Calculated properties

reaction Si3H8* → SiH3SiH2* + SiH3* on Si-terminated PtSi(011) (axes b < a < c) precovered with 3.8 CH2CHCH2 per nm², A = 1.58 nm² by harmonic transition-state theory on RPBE//rev-vdW-DF2 (remark: the layer rearranges into a higher form than its reference, and a lower one may exist; a lower path, on which other bonds change too, may exist) → log10 of the backward rate constant in s⁻¹ (300 °C, per site at unit coverages) -15.9, log10 of the reaction probability per collision from the gas (300 °C, if the layer doesn't block it) -32.2
dissociation of adsorbed CH3CH2I into adsorbed CH3CHI and H on CO-precovered Rh(111) (9.9 CO per nm²), A = 1.01 nm² by harmonic transition-state theory on r²SCAN+rVV10//rev-vdW-DF2 (remark: the same calculation in rev-vdW-DF2 missed its lab check on clean surfaces' barriers; the layer rearranges into a higher form than its reference, and a lower one may exist; an adsorbed state may be short-lived; the slab's lower magnetic state isn't used) → log10 of the backward rate constant in s⁻¹ (300 °C, per site at unit coverages) 8.4
dissociation of adsorbed CH3CH2OH into adsorbed CH2CH2OH and H on CO-precovered Mo(110) (10.7 CO per nm²), A = 1.12 nm² by harmonic transition-state theory on RPBE//rev-vdW-DF2 (remark: the barrier may be too high, as the path starts above the reactants' lowest state) → log10 of the backward rate constant in s⁻¹ (300 °C, per site at unit coverages) 4.7, log10 of the reaction probability per collision from the gas (300 °C, if the layer doesn't block it) -30.7
dissociation of adsorbed CN into adsorbed C and N atoms on the Al/Co-terminated CoAl(110) surface by harmonic transition-state theory on r²SCAN+rVV10//rev-vdW-DF2 (remark: the same calculation in rev-vdW-DF2 missed its lab check on barriers; the slab's lower magnetic state isn't used) → log10 of the backward rate constant in s⁻¹ (300 °C, per site at unit coverages) -6.7
AlH2(N(CH3)3)* → AlH2* + N(CH3)3* on the Pt(111) surface by harmonic transition-state theory on RPBE//rev-vdW-DF2 (remark: a bond is so stretched that an adsorbate may be little more than its pieces; the path may rise further; only an estimate, as no saddle converged; further bonds break past the saddle) → log10 of the backward rate constant in s⁻¹ (300 °C, per site at unit coverages) -9.9
reaction Ir(MeCp)(chd)* + O* → Ir(MeCp)* + cyclo[CH(O)CHCH2CH2CHCH]* on Ir(100), chd: 1,3-cyclohexadiene by harmonic transition-state theory on rev-vdW-DF2 (remark: this method missed its lab check on barriers; the path may rise further; the barrier may be far too high, as the path may not begin at the reactant's lowest pose; only an estimate, as no saddle converged) → log10 of the backward rate constant in s⁻¹ (300 °C, per site at unit coverages) -5.8
the reaction SiH2Cl2* → SiHCl2* + H* on Si-terminated Mo3Si(110) precovered with 5.9 I per nm², 1.35 nm² cell by harmonic transition-state theory on RPBE//rev-vdW-DF2 (remark: an adsorbed state may be short-lived) → log10 of the backward rate constant in s⁻¹ (300 °C, per site at unit coverages) 13.1
the reaction AlH(CH3)2* → Al(CH3)2* + H* on Al/Sc-terminated Al3Sc(111) precovered with 8.6 Cl per nm², 1.16 nm² cell by harmonic transition-state theory on optB88-vdW//rev-vdW-DF2 (remark: the same calculation in rev-vdW-DF2 missed its lab check on clean surfaces' barriers; the layer rearranges into a higher form than its reference, and a lower one may exist; the saddle has no imaginary mode on a rigid slab) → log10 of the backward rate constant in s⁻¹ (300 °C, per site at unit coverages) 9.0
reaction SiHCl3* → SiHCl2* + Cl* on Ni-terminated δ-Ni2Si(100) (axes b < a < c) precovered with 13.4 Si per nm², A = 1.05 nm² by harmonic transition-state theory on r²SCAN+rVV10//rev-vdW-DF2 (remark: the same calculation in rev-vdW-DF2 missed its lab check on clean surfaces' barriers; the surface itself rearranges) → log10 of the backward rate constant in s⁻¹ (300 °C, per site at unit coverages) -8.4
H-transfer step from adsorbed CCHCHCHC to the Cu(111) surface, CCHCHCHC* → CCHCHCC* + H* by harmonic transition-state theory on r²SCAN+rVV10//rev-vdW-DF2 (remark: the same calculation in rev-vdW-DF2 missed its lab check on barriers; a much lower path may exist) → log10 of the backward rate constant in s⁻¹ (300 °C, per site at unit coverages) 2.6
SiH3CH3* → SiH2CH3* + H* on Ni/Si-terminated NiSi(111) with 1.3 iPr-amd per nm², 1.54 nm² cell, iPr-amd: N,N'-diisopropylacetamidinate by harmonic transition-state theory on rev-vdW-DF2 (remark: this method missed its lab check on clean surfaces' barriers; only an estimate, as no saddle converged) → log10 of the backward rate constant in s⁻¹ (300 °C, per site at unit coverages) 3.2, log10 of the reaction probability per collision from the gas (300 °C, if the layer doesn't block it) -1.5
reaction Ru(chd)(CO)3* → Ru(cyclo[CH2CHCHCHCHCH])(CO)3* + H* on Ru(10-11), chd: 1,3-cyclohexadiene by harmonic transition-state theory on RPBE//rev-vdW-DF2 (remark: an adsorbate's ring lies on the surface, and has nearly left its metal) → log10 of the backward rate constant in s⁻¹ (300 °C, per site at unit coverages) 2.9
the reaction SiHCl3* → SiHCl2* + Cl* on Si-terminated NbSi2(10-12) precovered with 3.9 N(CH3)2 per nm², 1.53 nm² cell by harmonic transition-state theory on rev-vdW-DF2 (remark: this method missed its lab check on clean surfaces' barriers; the surface itself rearranges; the layer rearranges into a higher form than its reference, and a lower one may exist; the barrier may be too low, as DFT didn't follow the whole path) → log10 of the backward rate constant in s⁻¹ (300 °C, per site at unit coverages) 1.0
CF2CCHC(CF2)O* dissociating to CFCCHC(CF2)O* + F* on Al/Cu-terminated θ-CuAl2(101) by harmonic transition-state theory on r²SCAN+rVV10//rev-vdW-DF2 (remark: the same calculation in rev-vdW-DF2 missed its lab check on barriers; the surface itself rearranges) → log10 of the backward rate constant in s⁻¹ (300 °C, per site at unit coverages) -6.6
reaction Zr(CH3)* + H* → Zr* + CH4* on Al-terminated D023-ZrAl3(110) by harmonic transition-state theory on rev-vdW-DF2 (remark: this method missed its lab check on barriers; the saddle is only one stage's, and another may be higher; DFT didn't follow the whole path) → log10 of the backward rate constant in s⁻¹ (300 °C, per site at unit coverages) 9.7
the reaction CH2C(CH2)N* → CH2C(CH)N* + H* on Al/Cu-terminated η2-CuAl(001) (axes b < c < a) by harmonic transition-state theory on RPBE//rev-vdW-DF2 (remark: the surface itself rearranges) → log10 of the backward rate constant in s⁻¹ (300 °C, per site at unit coverages) 5.2
Ti(HI)(NH)I3(ads) → Ti(NH)I3(ads) + HI(ads) on mixed-terminated (N/Ti) TiN(100) by harmonic transition-state theory on RPBE//rev-vdW-DF2 (remark: a lower minimum than the products' lies just after the saddle) → log10 of the backward rate constant in s⁻¹ (300 °C, per site at unit coverages) 12.6
Al(CH3)3* → Al(CH3)2* + CH3* step on a mixed Al/Ir-terminated IrAl(110) slab carrying 2.9 co-adsorbed CH2CHCH2 per nm², A = 1.02 nm² by harmonic transition-state theory on rev-vdW-DF2 (remark: this method missed its lab check on clean surfaces' barriers; no saddle, as the path falls straight to the products) → log10 of the backward rate constant in s⁻¹ (300 °C, per site at unit coverages) 5.5, log10 of the reaction probability per collision from the gas (300 °C, if the layer doesn't block it) 0.0
reaction NiCp(NO)* + H* → Ni(NO)* + CpH* on Al-terminated Ni2Al3(10-11) by harmonic transition-state theory on rev-vdW-DF2 (remark: this method missed its lab check on barriers; a ligand is bound by another atom than usual; probably too high; only an estimate, as no saddle converged) → log10 of the backward rate constant in s⁻¹ (300 °C, per site at unit coverages) -6.6
the reaction Mo(NH3)(PF3)* → Mo(PF3)* + NH3* on Mo/N-terminated β-Mo2N(001) by harmonic transition-state theory on rev-vdW-DF2 (remark: this method missed its lab check on barriers; the program warned about an electronic state) → log10 of the backward rate constant in s⁻¹ (300 °C, per site at unit coverages) 6.0
splitting of adsorbed Al(C2H5)2Cp into adsorbed Al(C2H5)2 and adsorbed cyclopentadienyl on Al/Ru-terminated RuAl(110) by harmonic transition-state theory on RPBE//rev-vdW-DF2 → log10 of the backward rate constant in s⁻¹ (300 °C, per site at unit coverages) 6.3, log10 of the reaction probability per collision from the gas (300 °C) -0.3
SiH2Cl2* dissociation to SiHCl2* + H* on the (112) face of Si-terminated tetragonal WSi2 carrying 4.0 N(CH3)2 per nm², A = 1.24 nm² by harmonic transition-state theory on RPBE//rev-vdW-DF2 (remark: the barrier may be too high, as the path starts above the reactants' lowest state) → log10 of the backward rate constant in s⁻¹ (300 °C, per site at unit coverages) -0.8, log10 of the reaction probability per collision from the gas (300 °C, if the layer doesn't block it) -23.3
SiFN(CH3)2(ads) → N(CH3)2(ads) + SiF(ads) on mixed-terminated (Co/Si) CoSi2(110) by harmonic transition-state theory on RPBE//rev-vdW-DF2 → log10 of the backward rate constant in s⁻¹ (300 °C, per site at unit coverages) 4.9
Ta(CH3)2(NH3)Cl2* dissociation into Ta(CH3)(NH3)Cl2* + CH3* on the nitrogen-terminated (10-11) surface of ε-TaN by harmonic transition-state theory on r²SCAN+rVV10//rev-vdW-DF2 (remark: the same calculation in rev-vdW-DF2 missed its lab check on barriers) → log10 of the backward rate constant in s⁻¹ (300 °C, per site at unit coverages) -1.0